Computed values

| Compound | Case | Method | Remark | Result |
|---|---|---|---|---|
| GaSb:Sn (F-43m, N_Sn = 5.5×10²⁰ cm⁻³, 3.12% of Ga sites) | periodic dopant array, charge state q = 0, cell fixed to the undoped r2SCAN+rVV10 lattice, no SOC | LAK on r²SCAN geometries | the same calculation in HSE06 missed its lab check | calculated shift in band-gap energy when the undoped host is given as many electrons, balanced by a uniform positive background charge -0.005 eV |
| Ga-doped MgZnO2 (Pmc2₁) with 3.12% of the Mg sites replaced by Ga (6.6×10²⁰ cm⁻³) | neutral dopants arranged periodically in an ordered alloy, fixed undoped r2SCAN cell, without spin-orbit interaction | LAK on r²SCAN geometries | the same calculation in HSE06 missed its lab check | calculated shift in band-gap energy when the undoped host is given as many electrons, balanced by a uniform positive background charge -0.004 eV; upward shift of the absorption onset energy (pristine host, same electron density, uniform neutralising background) 0.742 eV; electron optical effective mass (undoped host, same electron concentration, jellium background) 0.440 m_e; unscreened plasma energy ħω_p of the undoped host at the same electron density in jellium 1.44 eV |
| Ia-3 In2O3 with 4.8×10²⁰ Nb atoms/cm³ occupying 1.56% of the In positions | ordered neutral dopants, site CN = 6 (O neighbors), undoped-host lattice (r2SCAN), site sym. 2, w/o SOC | DFT (r2SCAN) | the same calculation in HSE06 missed its lab check | calculated shift in band-gap energy when the undoped host is given as many electrons, balanced by a uniform positive background charge -0.020 eV; upward shift of the absorption onset energy (pristine host, same electron density, uniform neutralising background) 1.206 eV; electron optical effective mass (undoped host, same electron concentration, jellium background) 0.388 m_e; unscreened plasma energy ħω_p of the undoped host at the same electron density in jellium 1.84 eV |
| anatase TiO2 (I41/amd) doped with Ta on 6.25% of the Ti sites (1.8×10²¹ cm⁻³) | non-SOC calculation, ordered array of neutral impurities, host at its undoped r2SCAN lattice constants | TASK on r²SCAN geometries | the same calculation in HSE06 missed its lab check | calculated shift in band-gap energy when the undoped host is given as many electrons, balanced by a uniform positive background charge 0.104 eV; electron optical effective mass (undoped host, same electron concentration, jellium background) 1.13 m_e; unscreened plasma energy ħω_p of the undoped host at the same electron density in jellium 1.50 eV |
| InSb (F-43m) with Zn on 3.12% of the In sites (4.5×10²⁰ cm⁻³) | periodic array of neutral dopants, at the undoped r2SCAN+rVV10 lattice, no spin-orbit coupling | LAK on r²SCAN geometries | the same calculation in HSE06 missed its lab check | calculated hole-induced band gap change in the pristine host (jellium model, equal carrier density) -0.002 eV; increase in the optical gap ΔE_g,opt (undoped host, equal hole density in jellium) 0.397 eV; optical effective mass m*_opt of the dopant-free host with as many holes and a uniform neutralizing background 0.381 m_e; unscreened plasma frequency ħω_p (undoped host, same hole density, compensating jellium) 1.28 eV |
| AlAs (F-43m) with Mg on 6.25% of the Al sites (1.4×10²¹ cm⁻³) | periodic array of neutral dopants, at the undoped r2SCAN lattice, no spin-orbit coupling | DFT (r2SCAN) | the same calculation in HSE06 missed its lab check | calculated hole-induced band gap change in the pristine host (jellium model, equal carrier density) 0.049 eV; optical effective mass m*_opt of the dopant-free host with as many holes and a uniform neutralizing background 0.583 m_e; unscreened plasma frequency ħω_p (undoped host, same hole density, compensating jellium) 1.80 eV |
| heavily Mg-doped InAlP2 (P-4m2) with 6.25% substitution on the Al sublattice (6.8×10²⁰ cm⁻³) | neutral dopants arranged periodically in an ordered alloy, fixed undoped r2SCAN cell, without spin-orbit interaction | TASK on r²SCAN geometries | the same calculation in HSE06 missed its lab check; the band edge that is followed isn't the host's outermost in this method | calculated hole-induced band gap change in the pristine host (jellium model, equal carrier density) 0.032 eV |
| CdTe:As (F-43m, N_As = 2.3×10²⁰ cm⁻³, 1.56% of Te sites) | periodic dopant array, charge state q = 0, cell fixed to the undoped r2SCAN+rVV10 lattice, no SOC | DFT (r2SCAN) | the same calculation in HSE06 missed its lab check | calculated hole-induced band gap change in the pristine host (jellium model, equal carrier density) 0.007 eV; increase in the optical gap ΔE_g,opt (undoped host, equal hole density in jellium) 0.168 eV; optical effective mass m*_opt of the dopant-free host with as many holes and a uniform neutralizing background 0.601 m_e; unscreened plasma frequency ħω_p (undoped host, same hole density, compensating jellium) 0.720 eV |
| wurtzite CdSe (P63mc) with Cl on 6.25% of the Se sites (1.1×10²¹ cm⁻³) | periodic array of neutral dopants, at the undoped r2SCAN+rVV10 lattice, no spin-orbit coupling | DFT (r2SCAN) | the same calculation in HSE06 missed its lab check | calculated shift in band-gap energy when the undoped host is given as many electrons, balanced by a uniform positive background charge -0.033 eV; upward shift of the absorption onset energy (pristine host, same electron density, uniform neutralising background) 1.533 eV; electron optical effective mass (undoped host, same electron concentration, jellium background) 0.469 m_e; unscreened plasma energy ħω_p of the undoped host at the same electron density in jellium 1.80 eV |
| silicon-doped GaAlAs2 (P-4m2) with [Si_Al] = 1.4×10²¹ cm⁻³ (12.5% of that sublattice) | neutral dopants arranged periodically in an ordered alloy, fixed undoped r2SCAN cell, without spin-orbit interaction | LAK on r²SCAN geometries | the same calculation in HSE06 missed its lab check | calculated shift in band-gap energy when the undoped host is given as many electrons, balanced by a uniform positive background charge -0.005 eV |
| α-Ga2O3 (R-3c) with Hf on 1.56% of the Ga sites (6.5×10²⁰ cm⁻³) | periodic array of neutral dopants, at the undoped r2SCAN lattice, no spin-orbit coupling | TASK on r²SCAN geometries | the same calculation in HSE06 missed its lab check | calculated shift in band-gap energy when the undoped host is given as many electrons, balanced by a uniform positive background charge -0.018 eV; electron optical effective mass (undoped host, same electron concentration, jellium background) 0.387 m_e; unscreened plasma energy ħω_p of the undoped host at the same electron density in jellium 1.52 eV |
| ZnTe:Sb (F-43m, N_Sb = 5.6×10²⁰ cm⁻³, 3.12% of Te sites) | periodic dopant array, charge state q = 0, cell fixed to the undoped r2SCAN+rVV10 lattice, no SOC | TASK on r²SCAN geometries | the same calculation in HSE06 missed its lab check | calculated hole-induced band gap change in the pristine host (jellium model, equal carrier density) 0.012 eV; increase in the optical gap ΔE_g,opt (undoped host, equal hole density in jellium) 0.293 eV; optical effective mass m*_opt of the dopant-free host with as many holes and a uniform neutralizing background 0.520 m_e; unscreened plasma frequency ħω_p (undoped host, same hole density, compensating jellium) 1.21 eV |